Calculated properties

gas-phase reaction Co(acac)2 + H2 → CoH(acac) + Hacac, acac: acetylacetonato
functional: transition-state theory on ωB97M(2)//PBE0-D3(BJ)
remark: not checked against measurements; the saddle lies below the separated products; oxidative addition wasn't searched
log10(k′/s⁻¹), with k′ the pseudo-first-order rate constant at 100 Pa co-reactant and 200 °C: -9.6
log10(k′/s⁻¹), with k′ the pseudo-first-order rate constant at 100 Pa co-reactant and 300 °C: -7.1
log10(k′/s⁻¹), with k′ the pseudo-first-order rate constant at 100 Pa co-reactant and 400 °C: -5.3

gas-phase reaction AlMe2(OiPr) + HF → AlMe2F + iPrOH
functional: transition-state theory on PBE0-D3(BJ)
remark: not checked against measurements; the reactants first form a complex; the barrier from the reactants' complex may be much higher
log10(k′/s⁻¹), with k′ the pseudo-first-order rate constant at 100 Pa co-reactant and 300 °C: 6.3
log10(k′/s⁻¹), with k′ the pseudo-first-order rate constant at 100 Pa co-reactant and 400 °C: 5.8

gas-phase reaction Sn(tBu)(NMe2)3 + HF → SnF(NMe2)3 + isobutane
functional: transition-state theory on r2SCAN-D4//PBE0-D3(BJ)
remark: not checked against measurements; the barrier from the reactants' complex may be much higher
log10(k′/s⁻¹), with k′ the pseudo-first-order rate constant at 100 Pa co-reactant and 200 °C: -6.4
log10(k′/s⁻¹), with k′ the pseudo-first-order rate constant at 100 Pa co-reactant and 300 °C: -4.9
log10(k′/s⁻¹), with k′ the pseudo-first-order rate constant at 100 Pa co-reactant and 400 °C: -3.8

the gas-phase reaction Rh(MeCp)(CO)2 + H2 → RhH(CO)2 + MeCpH
functional: transition-state theory on ωB97M-V//PBE0-D3(BJ)
remark: not checked against measurements; the saddle lies below the separated products; oxidative addition wasn't searched
log10(k′/s⁻¹), with k′ the pseudo-first-order rate constant at 100 Pa co-reactant and 200 °C: -12.8
log10(k′/s⁻¹), with k′ the pseudo-first-order rate constant at 100 Pa co-reactant and 300 °C: -9.9
log10(k′/s⁻¹), with k′ the pseudo-first-order rate constant at 100 Pa co-reactant and 400 °C: -7.8

gas-phase reaction TiI4 + SiH4 → TiHI3 + SiH3I
functional: transition-state theory on ωB97M-V//PBE0-D3(BJ)
remark: not checked against measurements
log10(k′/s⁻¹), with k′ the pseudo-first-order rate constant at 100 Pa co-reactant and 200 °C: -9.2
log10(k′/s⁻¹), with k′ the pseudo-first-order rate constant at 100 Pa co-reactant and 300 °C: -7.1
log10(k′/s⁻¹), with k′ the pseudo-first-order rate constant at 100 Pa co-reactant and 400 °C: -5.5

gas-phase reaction WBr5 + H2 → WHBr4 + HBr
functional: transition-state theory on r2SCAN-D4//ωB97M-V
remark: not checked against measurements; spin-orbit coupling is treated only roughly
log10(k′/s⁻¹), with k′ the pseudo-first-order rate constant at 100 Pa co-reactant and 200 °C: -5.8
log10(k′/s⁻¹), with k′ the pseudo-first-order rate constant at 100 Pa co-reactant and 300 °C: -4.1
log10(k′/s⁻¹), with k′ the pseudo-first-order rate constant at 100 Pa co-reactant and 400 °C: -3.0

gas-phase reaction Si(nPr)(OMe)3 + NH3 → Si(NH2)(OMe)3 + C3H8
functional: transition-state theory on ωB97M(2)//PBE0-D3(BJ)
remark: not checked against measurements; the barrier from the reactants' complex may be much higher
log10(k′/s⁻¹), with k′ the pseudo-first-order rate constant at 100 Pa co-reactant and 200 °C: -23.1
log10(k′/s⁻¹), with k′ the pseudo-first-order rate constant at 100 Pa co-reactant and 300 °C: -18.8
log10(k′/s⁻¹), with k′ the pseudo-first-order rate constant at 100 Pa co-reactant and 400 °C: -15.7

gas-phase reaction WF4 + SiH4 → WHF3 + SiH3F
functional: transition-state theory on PBE0-D3(BJ)
remark: not checked against measurements; the products need a change of spin; oxidative addition wasn't searched
log10(k′/s⁻¹), with k′ the pseudo-first-order rate constant at 100 Pa co-reactant and 200 °C: -2.1
log10(k′/s⁻¹), with k′ the pseudo-first-order rate constant at 100 Pa co-reactant and 300 °C: -1.3
log10(k′/s⁻¹), with k′ the pseudo-first-order rate constant at 100 Pa co-reactant and 400 °C: -0.6

the gas-phase reaction GaH3 + NH3 → GaH2(NH2) + H2
functional: transition-state theory on ωB97M-V//PBE0-D3(BJ)
remark: not checked against measurements; the barrier from the reactants' complex may be much higher
log10(k′/s⁻¹), with k′ the pseudo-first-order rate constant at 100 Pa co-reactant and 200 °C: -4.3
log10(k′/s⁻¹), with k′ the pseudo-first-order rate constant at 100 Pa co-reactant and 300 °C: -2.9
log10(k′/s⁻¹), with k′ the pseudo-first-order rate constant at 100 Pa co-reactant and 400 °C: -1.9

gas-phase reaction Nb(OEt)5 + H2 → NbH(OEt)4 + EtOH
functional: transition-state theory on PBE0-D3(BJ)
remark: not checked against measurements; the saddle lies below the separated products
log10(k′/s⁻¹), with k′ the pseudo-first-order rate constant at 100 Pa co-reactant and 200 °C: -7.7
log10(k′/s⁻¹), with k′ the pseudo-first-order rate constant at 100 Pa co-reactant and 300 °C: -5.8
log10(k′/s⁻¹), with k′ the pseudo-first-order rate constant at 100 Pa co-reactant and 400 °C: -4.4

gas-phase reaction WOCl4 + HF → WOFCl3 + HCl
functional: transition-state theory on r2SCAN-D4//PBE0-D3(BJ)
remark: not checked against measurements; the barrier from the reactants' complex may be much higher
log10(k′/s⁻¹), with k′ the pseudo-first-order rate constant at 100 Pa co-reactant and 200 °C: 1.4
log10(k′/s⁻¹), with k′ the pseudo-first-order rate constant at 100 Pa co-reactant and 300 °C: 1.6
log10(k′/s⁻¹), with k′ the pseudo-first-order rate constant at 100 Pa co-reactant and 400 °C: 1.8

gas-phase reaction NbF5 + H2 → NbHF4 + HF
functional: transition-state theory on r2SCAN-D4//PBE0-D3(BJ)
remark: not checked against measurements; the saddle lies below the separated products
log10(k′/s⁻¹), with k′ the pseudo-first-order rate constant at 100 Pa co-reactant and 200 °C: -11.4
log10(k′/s⁻¹), with k′ the pseudo-first-order rate constant at 100 Pa co-reactant and 300 °C: -8.7
log10(k′/s⁻¹), with k′ the pseudo-first-order rate constant at 100 Pa co-reactant and 400 °C: -6.8